r²SCAN-D4//ωB97X-D3(BJ) gives Ga(PH3)⁻ formation by electron attachment to gas-phase GaH(PH3) with loss of a neutral hydrogen atom (remark: not checked against measurements) a thermochemical threshold energy at 0 K of 2.16 eV.
B2GP-PLYP-D3(BJ)//ωB97X-D3(BJ) predicts that the gas-phase dissociative ionization e⁻ + AlCl3(PMe3) → AlCl3⁺ + PMe3 + 2 e⁻ (remark: not checked against measurements) has a thermochemical threshold energy at 0 K of 13.04 eV.
r²SCAN-D4//ωB97X-D3(BJ) gives the gas-phase dissociative electron attachment e⁻ + 1-C6H12 → CH2CHCH2CH2CH2⁻ + CH3 (parent molecule: 1-hexene) (remark: not checked against measurements) a thermochemical threshold energy at 0 K of 3.44 eV.
r²SCAN-D4//ωB97X-D3(BJ) predicts that GeH3⁻ formation by electron attachment to gas-phase GeH3Br with loss of a neutral bromine atom (remark: not checked against measurements) has a thermochemical threshold energy at 0 K of 1.90 eV.
ωB97M-V//ωB97X-D3(BJ) predicts that the ionizing collision of an electron with a free GeF3Cl molecule producing GeF2Cl + F⁺ + 2e (remark: not checked against measurements) has a thermochemical threshold energy at 0 K of 22.60 eV.
r²SCAN-D4//ωB97X-D3(BJ) gives the gas-phase dissociative ionization e⁻ + MoCp2Cl2 → MoCpCl2 + Cp⁺ + 2 e⁻ (remark: not checked against measurements) a thermochemical threshold energy at 0 K of 10.54 eV.
PBE0-D3(BJ)//ωB97X-D3(BJ) gives the gas-phase ion-pair formation e⁻ + Ga(C5Me5)Me → GaMe⁺ + C5Me5⁻ + e⁻ (remark: not checked against measurements) a thermochemical threshold energy at 0 K of 7.62 eV.
r²SCAN-D4//ωB97X-D3(BJ) gives the gas-phase dissociative ionization e⁻ + Si(OH)(OEt) → Si(OEt) + OH⁺ + 2 e⁻ (remark: not checked against measurements) a thermochemical threshold energy at 0 K of 18.15 eV.
B2GP-PLYP-D3(BJ)//ωB97X-D3(BJ) gives IrF⁻ formation through loss of neutral CO in DEA to gaseous IrF(CO) (remark: not checked against measurements) a thermochemical threshold energy at 0 K of 1.21 eV.
B2GP-PLYP-D3(BJ)//ωB97X-D3(BJ) gives the gas-phase dissociative ionization e⁻ + Zn(Me-amd) → Zn⁺ + Me-amd + 2 e⁻ (Me-amd: N,N'-dimethylacetamidinato) (remark: not checked against measurements) a thermochemical threshold energy at 0 K of 10.59 eV.
r²SCAN-D4//ωB97X-D3(BJ) gives the gas-phase dissociative ionization e⁻ + SiMe2(OEt)2 → SiMe(OEt)2⁺ + CH3 + 2 e⁻ (remark: not checked against measurements) a thermochemical threshold energy at 0 K of 9.59 eV.
r²SCAN-D4//ωB97X-D3(BJ) predicts that the gas-phase ion-pair formation e⁻ + IrH(PF3)3 → Ir(PF3)3⁺ + H⁻ + e⁻ (remark: not checked against measurements) has a thermochemical threshold energy at 0 K of 10.23 eV.